Calculated properties

Task: estimate the HISS result for a H–Ca defect pair (H<sub>i</sub>–Ca<sub>Hf</sub>) in monoclinic hafnia (space group P2<sub>1</sub>/c) (total magnetic moment 1 μB for q = 0 and 0 μB for q = -1) (remark: one charge is never the lowest (negative U); such barriers missed their lab check, and real ones can be far lower).
Answer: classical electron capture barrier at charge 0 from the configuration coordinate diagram 2.20 eV

Task: estimate the RPBE//rev-vdW-DF2 result for the reaction Cu(cod)* → Cu(cyclo[CH2CH2CHCHCH2CHCHCH])* + H* on Al/Cu-terminated θ-CuAl2(101) (cod: 1,5-cyclooctadiene) (remark: this method puts whole depositions too far uphill).
Answer: surface reaction energy ΔE, each adsorbate in its own cell 0.27 eV

Q: What does ωB97M-V//r2SCAN+rVV10 give for the reaction O-H* + Sn(iPr)(NMe2)3 → O-Sn(iPr)(NMe2)2* + HNMe2 (first ligand exchange) on hydroxyl-covered β-Ga<sub>2</sub>O<sub>3</sub>(010) surface bearing 5.8 terminal and 5.8 bridging OH groups nm⁻² (periodic surface cell, 1.37 nm²) (remark: r2SCAN+rVV10 missed its lab check on barriers; a lower path may exist)?
A: The activation barrier relative to the adsorbed state is 0.31 eV, the apparent barrier referenced to separated reactants is -1.07 eV, the E<sub>a</sub>,rev (from adsorbed products) is 0.61 eV and the energetic span of the reaction path, desorption included (largest rise from any state to a later one) is 0.38 eV.

Q: What does transition-state theory on rev-vdW-DF2//r2SCAN+rVV10 give for the etch step (*Si)(*SiH)2Si(OCH3) + HCl(g) → (*Si)(*SiH)SiCl(OCH3) + *SiH2 (HCl breaking the Si-Si chain bond) on Si(110), with one H on each top Si atom (1.25 nm² cell) (remark: r2SCAN+rVV10 missed its lab check on barriers)?
A: The log10 of the elementary-step rate per free surface site in s⁻¹ from the gas at p = 1 Torr and T = 25 °C is -17.8, the log10 of the elementary-step rate per free surface site in s⁻¹ from the gas at p = 1 Torr and T = 250 °C is -8.9, the log10 of the elementary-step rate per free surface site in s⁻¹ from the gas at p = 1 Torr and T = 600 °C is -4.0, the log10 k (k in s⁻¹, reaction from the adsorbed state, 25 °C) is -11.3 and the log10 k (k in s⁻¹, reaction from the adsorbed state, 250 °C) is -1.1.

Q: What does ωB97X-D3(BJ) give for the formation of BBr<sub>2</sub> and GeH<sub>3</sub>Br from BBr<sub>3</sub> and GeH<sub>3</sub> via gas-phase abstraction?
A: The activation entropy ΔS‡ at 298 K and 1 bar for the doublet pathway from isolated reactants is -146.0 J/(mol K) and the ΔE<sub>ZPE</sub> (doublet TS minus separated reactants) is 7.0 kJ/mol.

Q: What does PBEsol on HSE06 geometries give for a Si dangling bond (backed by three O) with added CH3 (charge 0; 2.8 Å into the amorphous SiO2 from the interface; nearest its centre are C at 0.1 Å, H at 1.1 Å and H at 1.1 Å) in a stack of SiO<sub>2</sub>-covered Si(001) (remark: atoms' shifts narrowly missed their lab check; one small model of the interface)?
A: The mean defect-induced chemical shift of the silicon 2p binding energy (initial state, 3 atoms, higher-valued of 2 environments at 4.3 Å from the defect centre) is 0.02 eV, the defect-induced O 1s BE shift in the initial-state approximation (one atom, 4.4 Å from the defect center) is 0.03 eV and the defect-induced O 1s BE shift in the initial-state approximation (one atom, 5.1 Å from the defect center) is -0.06 eV.

Q: What does DD-PBE0 on HSE06 geometries give for a Zn–Zn defect pair (ZnSn–ZnSn) in rutile stannic oxide (charge -3, spin 1/2, about Cs symmetry, nucleus: Sn with 6 O at 2.01 to 2.10 Å, 3.69 Å from the atom with the most spin) (remark: the isotropic part lacks core polarization)?
A: The a<sub>iso</sub>(¹¹⁹Sn) is 9.98 MHz and the anisotropic ¹¹⁹Sn hyperfine coupling constant b (A∥ = a + 2b) is -0.45 MHz.

Q: What does LAK on r2SCAN geometries give for an O atom (bonded to 2 In and 1 Ga; 3.00 Å from the defect) at an O vacancy (charge 0; the missing O was bonded to 2 In and 2 Zn; nearest metals Zn at 1.6 Å, In at 1.9 Å, In at 2.4 Å, Zn at 2.6 Å and Ga at 3.3 Å) in a-In–Ga–Zn–O with cation ratio In:Ga:Zn = 1:1:2 (remark: such values missed their lab check; a learned potential made the glass)?
A: The ¹⁷O quadrupole coupling C_Q (eQV_zz/h) is 3.98 MHz.

Task: estimate the rev-vdW-DF2//r2SCAN+rVV10 result for the etch step *Co + *F → CoF(g) (the Co is an adatom, and takes F from the terrace) on Co(0001) with 1.2×10¹⁴ cm⁻² F adsorbed on the terrace (0.84 nm^2 surface supercell) (remark: not checked against measurements; its electronic state is in doubt; the open-shell product is less sure).
Answer: energy to desorb the gaseous product from its lowest-energy adsorbed form found 3.88 eV

Task: estimate the ωB97X-D3(BJ) result for the product complex of the gas-phase protolysis Co(EtCp)2 + N2H4 → Co(NH2NH)(EtCp) + EtCpH (doublet; EtCpH: 1-ethylcyclopentadiene).
Answer: entropy minus the summed entropies of the isolated reactants, all at 1 bar and 298 K -140.3 J/(mol K), total Hirshfeld charge of the reactant 1 fragment -0.05 e and summed atomic spin populations Σρ_spin of the reactant 1 fragment 1.01

Q: What does HSE06 on r2SCAN geometries give for an O atom (bonded to 1 Ga and 3 Zn; 3.02 Å from the defect) at interstitial H (charge +1; as a hydroxyl; nearest metals Zn at 2.6 Å, Ga at 2.8 Å, In at 2.8 Å, In at 2.8 Å and Ga at 2.9 Å) in a-In–Ga–Zn–O with cation ratio In:Ga:Zn = 2:1:3 (remark: such values missed their lab check; a learned potential made the glass; includes a lasting rearrangement of the glass)?
A: The ¹⁷O quadrupole coupling C_Q (eQV_zz/h) is -1.90 MHz.

Task: estimate the DD-r2SCAN result for a vacancy–Zr defect pair (VO–ZrSi) in α-quartz silicon dioxide (minimum-energy configuration at every charge state) (remark: not checked against measurements).
Answer: Ω<sub>rel</sub> at q = 0 16.3 Å3, dE_f/dε for biaxial strain in the (001) plane, tension positive, q = 0 -67 meV/%, rate of change of the formation energy with uniaxial-stress tensile strain along [100], q = 0, lowest value over orientations -63 meV/% and strain derivative of the defect formation energy for uniaxial stress along [100] (tensile strain positive), charge state 0, maximum over defect orientations 12 meV/%

Task: estimate the ωB97M-V/SMD//B3LYP-D4 result for the oxidative attack of H<sub>2</sub>O<sub>2</sub> on the Ge–Si bond of the GeH<sub>2</sub>(SiH<sub>3</sub>)–SiH<sub>3</sub> cluster model of SiGe in water (1 explicit waters beyond the reactants, c(etchant) = 1 mol/L, multistep oxidation) (remark: this method missed its lab check; ωB97M-V's barriers for Ge and SiGe are far above those from measured etch rates).
Answer: free energy of activation ΔG<sub>act</sub> (25 °C, max. rise from reactants or any prior minimum) 140.3 kJ/mol, log10 of the Eyring rate constant per bond (s⁻¹) at 25 °C and 1 M etchant -11.8 and per-bond log_10(k<sub>TST</sub>/L mol⁻¹ s⁻¹) at 25 °C in the dilute limit -11.8

Task: estimate the B3LYP-D4/C-PCM result for the first transition state in the aqueous cleavage of the Si-O bond of Si(OH)3-OPO(OH)2 (a cluster model of phosphosilicate glass) by water (helped by NH3) (3 further explicit waters, etchant at 1 mol/L, associative path; at this point: Si-O forms and H transfer).
Answer: Si–O(leaving group) distance 1.699 Å, modulus of the imaginary frequency ω<sub>i</sub> 693 cm⁻¹, forming Si–O bond distance 1.861 Å and entering group–reaction centre–leaving group angle 89 deg

Q: What does PBEsol give for a single O adatom on bare GaAs(110) (remark: the same calculation in r2SCAN+rVV10 missed its lab check on barriers; the saddle lies beneath the surface)?
A: The surface migration energy by the hopping mechanism, easiest direction is 1.722 eV and the activation energy for surface diffusion by hopping, second-lowest-barrier direction is 1.775 eV.

Task: estimate the HSE06 on r2SCAN geometries result for an O atom (bonded to 3 In; 2.69 Å from the defect) at an O vacancy holding one H (charge +1; as H on metal; the missing O was bonded to 4 In; nearest metals In at 2.3 Å, In at 2.4 Å, In at 2.5 Å, In at 2.5 Å and In at 3.0 Å) in amorphous In2O3 (remark: such values missed their lab check; a learned potential made the glass).
Answer: ¹⁷O quadrupole coupling C_Q (eQV_zz/h) 5.28 MHz

Task: estimate the PBEsol result for the band of the in-plane vibration of H bonded to three Rh (the higher in wavenumber of 2 such; one mode per cell) at the reacting site after the step H2O → OH* + H* (H2O dissociates at a bond to H) on bare Rh(111) (1.0 nm² cell) (remark: not checked against measurements; the product may have lower forms).
Answer: infrared intensity I<sub>⊥</sub> (per cell, field perpendicular to the surface plane) 0.0 km/mol

Q: What does LC-ωPBE-D3(BJ)/SMD//B3LYP-D4 give for the Si-Si bond-cleavage reaction of SiH<sub>2</sub>(NH<sub>2</sub>)-SiH<sub>3</sub> with HF<sub>2</sub>⁻ in aqueous medium (Si-rich silicon nitride cluster model) (3 additional explicit water molecules, 1 M etchant, associative mechanism) (remark: this method missed its lab check; the change with temperature is unreliable)?
A: The log10 of the Eyring rate constant per bond (s⁻¹) at 80 °C and 1 M etchant is 5.2.

Task: estimate the binary-encounter-Bethe (BEB) theory on G0W0 levels//ωB97X-D3(BJ) result for gaseous GeMe3(tBu) (name: (tert-butyl)trimethylgermane) (remark: not checked against measurements).
Answer: Maxwell-averaged electron ionisation rate coefficient ⟨σv⟩ at T<sub>e</sub> = 2 eV 5.7e-16 m³/s, Maxwell-averaged electron ionisation rate coefficient ⟨σv⟩ at T<sub>e</sub> = 3 eV 4.9e-15 m³/s, Maxwell-averaged electron ionisation rate coefficient ⟨σv⟩ at T<sub>e</sub> = 5 eV 3.4e-14 m³/s and Maxwell-averaged electron ionisation rate coefficient ⟨σv⟩ at T<sub>e</sub> = 10 eV 1.8e-13 m³/s

Task: estimate the harmonic transition-state theory on rev-vdW-DF2 result for the reaction Ni(CH2CHCH2)* + H* → Ni* + CH3CHCH2* on Al-terminated NiAl(100) (remark: this method missed its lab check on barriers).
Answer: log10 of the reverse rate constant in s⁻¹ at 300 °C, per site at unit coverages 4.3

Q: What does ωB97X-D3(BJ) give for the reactant complex of the gas-phase reaction Ru(cyclo[CHCHCHCHN])(EtCp) + Si(NH2)4 → Ru(cyclo[CHCHCHCHN])(NH2) + Si(NH2)3(cyclo[C(CH2CH3)CHCHCHCH]) (singlet; second reactant: a molecular model of an amino group; surface modeled: silicon nitride)?
A: The Ru-C bond length (bond that breaks during the reaction) is 2.15 Å, the Mayer bond index of the Ru-C bond that the reaction cleaves is 2.54, the Si-N bond length (bond that breaks during the reaction) is 1.72 Å, the Mayer bond index of the Si-N bond that the reaction cleaves is 1.15, the r_Ru–N (bond formed during the reaction) is 4.07 Å and the Ru–N Mayer BO (bond made in the reaction) is 0.00.

Task: estimate the HSE06 on r2SCAN+rVV10 geometries result for polar orthorhombic (Pca21) HfO2 with Ag on 6.25% of the cation sites and compensating vacancies on 4.69% of the O sites (stress-free, one quasi-random Hf30Ag2O61 cell, uniform polarization reversal through the tetragonal structure) (remark: the tetragonal structure is no minimum here, so the path may pass by others).
Answer: theoretical electronic band gap (at the transition state) 4.36 eV

Q: What does PBEsol give for Al diffusion along the (10-11)[1-210] symmetric tilt grain boundary in hcp Ru (remark: the same calculation in r2SCAN missed its lab check)?
A: The segregation energy, E<sub>seg</sub>, with respect to the most stable bulk site in Ru (negative for attraction) is -0.51 eV.

Q: What does DD-r2SCAN give for a Sc–F defect pair (ScGa–FN) in gallium(III) nitride (total magnetic moment 0 μB for q = +2 and 1 μB for q = +1) (remark: one charge is never the lowest (negative U))?
A: The double donor level (2+/+) above E<sub>v</sub> is 2.91 eV and the double donor level (2+/+) below E<sub>c</sub> is 0.79 eV.